[r2SCAN+D3] germanium-antimony-tellurium glass (32 at.% Ge, 10 at.% Sb and 58 at.% Te) (remark: a learned potential made the glass): formation energy = 0.0298 eV/atom
[DFT-r2SCAN] glassy Fe7B3 (remark: a learned potential made the glass): density = 7.148 g/cm³, mean coordination = 12.0, mean bond length = 2.410 Å, formation energy = -0.0215 eV/atom
[r2SCAN+rVV10] amorphous Ta91Te9 oxide (remark: a learned potential made the glass): density = 7.149 g/cm³, Young's modulus = 82.5 GPa, mean coordination of the cations = 5.41, mean bond length = 1.951 Å, formation energy = -2.87 eV/atom
[r2SCAN with HSE06's shift] (Si0.15Te0.85)O2 glass (remark: a learned potential made the glass): calculated Tauc gap = 3.57 eV, refractive index at 633 nm = 2.102
[DFT-r2SCAN] amorphous Hf45Al29La26 oxide (remark: a learned potential made the glass): static dielectric constant = 18.9
[r2SCAN+rVV10] Zr-Ta-Ti-O glass (cation ratio Zr:Ta:Ti = 65:24:11) (remark: a learned potential made the glass): density = 6.153 g/cm³, Young's modulus = 132 GPa, mean coordination of the cations = 6.43, mean bond length = 2.089 Å, formation energy = -3.46 eV/atom
[r2SCAN with HSE06's shift] Si-Sr-O glass (cation ratio Si:Sr = 65:35) (remark: a learned potential made the glass): calculated Tauc gap = 6.22 eV, refractive index at 633 nm = 1.586
[DFT-r2SCAN] Al22.4Y19O51.6N7 glass (remark: a learned potential made the glass): static dielectric constant = 14.7
[r2SCAN+rVV10] Si-doped Ta2O5 glass (20 cation % Si) (remark: a learned potential made the glass): density = 6.618 g/cm³, Young's modulus = 90.1 GPa, mean coordination of the cations = 5.27, mean bond length = 1.899 Å, formation energy = -3.00 eV/atom
[DFT-r2SCAN] SiC0.435N0.739 glass (2.736 g/cc) (remark: a learned potential made the glass): static dielectric constant = 10.0
[r2SCAN with HSE06's shift] Sn-Al-Zn-O glass (cation ratio Sn:Al:Zn = 63:32:5) (remark: a learned potential made the glass): calculated Tauc gap = 2.79 eV, refractive index at 633 nm = 1.965
[DFT-r2SCAN] Si0.164B0.836:H glass (33 at.% H, 1.923 g/cc) (remark: a learned potential made the glass): static dielectric constant = 9.57
[DFT-r2SCAN] tin-selenium-sulfur glass (8 at.% Sn, 71 at.% Se and 21 at.% S) (remark: a learned potential made the glass): static dielectric constant = 8.99
[DFT-r2SCAN] amorphous Si80Zn20 oxide (remark: a learned potential made the glass): static dielectric constant = 4.96
[r2SCAN with HSE06's shift] Zn-Ge-In-O glass (cation ratio Zn:Ge:In = 50:30:20) (remark: a learned potential made the glass): refractive index at 633 nm = 1.933
[DFT-r2SCAN] amorphous Si75Al19B6 oxynitride with 12% N (remark: a learned potential made the glass): static dielectric constant = 4.80